DFT results

Task: estimate the r2SCAN result for the (111) surface of A15 Nb3Al in Pm-3n.
Answer: surface energy σ 2.2 J/m2

Task: estimate the r2SCAN result for the (10-2) surface of MnFeSi2 in P21.
Answer: surface energy σ 1.9 J/m2

Task: estimate the r2SCAN result for the Pd₄Hf₃P₄ (101̄) surface in Pm.
Answer: surface energy σ 1.4 J/m2

Task: estimate the r2SCAN result for the (01-15) surface of NbV2C2 in R-3m.
Answer: surface energy σ 2.0 J/m2